Crystal, Symmetry, Case, Functional, Remark, Result
tantalum nitride, Fm-3m, "freestanding 0.22 nm thick membrane with (100) surface orientation, made, 1 atomic layer, 300 K, current along [001]", PBEsol on rescaled r2SCAN geometries, not checked against measurements, width-normalized ballistic conductance at ΔE_F = -0.2 eV 5.23 G₀/nm; width-normalized ballistic conductance at ΔE_F = -0.1 eV 5.47 G₀/nm; width-normalized ballistic conductance at ΔE_F = +0.1 eV 5.90 G₀/nm; width-normalized ballistic conductance at ΔE_F = +0.2 eV 6.06 G₀/nm
hafnium disilicide, Cmcm, "freestanding 1.82 nm thick membrane with (001) surface orientation, made, 10 atomic layers, 300 K, current along [100]", r²SCAN, not checked against measurements, ballistic conductance divided by width (G_b/W) 6.34 G₀/nm; ballistic conductance per unit cross-sectional area 0.270 ×10¹⁵ S/m²; (G_bal/A)/(G_bal/A)_bulk 0.739; fraction of bulk conductivity at the same constant scattering time 0.490